| Compound | Symmetry | Method | Remark | Result |
|---|---|---|---|---|
| TiSe5 | Cmcm, orthorhombic | r2SCAN | - | mass density 4.79 g cm⁻³; energy relative to competing phases 6 meV/atom; cohesive energy Ec 3.53 eV atom⁻¹; Fermi-level density of states 0.01 per eV per atom |
| Ba2Nb2O7 (010) | Cmcm, orthorhombic | r2SCAN | - | E_vac − E_VBM 7.16 eV |
| KNaTe | Pnma | G₀W₀@r2SCAN (with r2SCAN's spin-orbit coupling added) | - | calculated G0W0+SOC direct band gap 3.71 eV; calculated difference between the direct and fundamental band gaps (G0W0+SOC) 0.00 eV |
| Sc7Pt2Te2 | Imm2, orthorhombic | r2SCAN+rVV10 | - | V/N 22.2 Å^3/atom |
| SrPd2In (201) | Pnma, orthorhombic | r2SCAN | - | specific surface energy 0.84 J/m² |
| EuZnGe (0001) | P6_3/mmc, hexagonal | r2SCAN | - | specific surface energy 1.07 J/m² |
| H2S5 | C2/c, monoclinic | r2SCAN+D4 | - | lattice energy (E_latt) 74.2 kJ/mol |
| Sc2AsSe | P6_3/mmc, hexagonal | r2SCAN+rVV10 | - | calculated band gap 0.00 eV |
| HfCuSiAs (112) | P4/nmm, tetragonal | r2SCAN | - | work function φ 4.45 eV |
| cubic perovskite KVF3 | - | a test of r2SCAN+U's magnetic order (no splitting calculated) | not an altermagnet | mean AM spin splitting at the HSE06 level 0.000 eV |
| LaNi2Al5 | Immm, orthorhombic | r2SCAN | - | V/N 17.0 Å^3/atom |
| TaZn3 | Pm-3m, cubic | r2SCAN | - | mass density 10.66 g cm⁻³; energy relative to competing phases 14 meV/atom; cohesive energy Ec 3.20 eV atom⁻¹; Fermi-level density of states 0.29 per eV per atom |
| Lu6WO12 | R-3, rhombohedral | r2SCAN | - | V/N 12.8 Å^3/atom |
| NaMgH3 | Pnma, orthorhombic | r2SCAN | - | shear modulus G 31 GPa; Young modulus 74 GPa |
| Ag3TeS | P-1, triclinic | r2SCAN+rVV10 | - | magnetic moment per atom 0.00 μ_B/atom |
| AgCd2AlTe4 | I-42m, tetragonal | HSE06 | - | calculated band gap 1.83 eV |
| orthorhombic GdNiO3 | - | r2SCAN+DMFT at 600 K, paramagnetic | - | maximum root-mean-square z component of the instantaneous local moment in DMFT 1.36 Bohr magnetons; maximum persistent local magnetic moment along one axis in the paramagnetic state (DMFT) 0.60 Bohr magnetons; DMFT band gap in the paramagnetic phase 0.0 eV |
| Co2InGe | Fm-3m | r2SCAN | - | ΔHf 0.20 eV atom⁻¹ |
| CsSbO2 | C2/c, monoclinic | r2SCAN | - | mass density 4.94 g cm⁻³; energy relative to competing phases -37 meV/atom; cohesive energy Ec 3.86 eV atom⁻¹ |
| EuPdH3 | Pm-3m, cubic | r2SCAN | - | shear modulus G 41 GPa; Young modulus 107 GPa |
| CsKTe3 (001) | Cmc2_1, orthorhombic | r2SCAN | - | specific surface energy 0.16 J/m² |
| kesterite Ag2ZnSiSe4 | - | DD-r2SCANH with spin-orbit coupling | - | calculated band gap 2.20 eV |
| Cs2K4Co2O5 | P42/mnm | HSE06 | - | calculated band gap 3.21 eV |
| BaPd2In | Pmmn, orthorhombic | LDA | - | mass density 8.02 g cm⁻³; energy relative to competing phases 30 meV/atom; Fermi-level density of states 0.36 per eV per atom |